Computed values

1. RuPt (space group R-3m, no. 166), +1% isotropic strain within the (0001) plane: r2SCAN strain normal to the (0001) plane -0.620 %
2. KSbN2O8 (space group R-3, no. 148), -1.5% isotropic strain within the (0001) plane: PBE strain normal to the (0001) plane 1.548 %
3. ordered Sn0.2Si0.8C (space group P3m1, no. 156), +0.75% isotropic strain within the (0001) plane: PBEsol strain normal to the (0001) plane -0.188 %
4. ordered Ta0.5Nb0.5Te2 (space group P-6m2, no. 187), +1% isotropic strain within the (0001) plane: rev-vdW-DF2 strain normal to the (0001) plane -0.463 %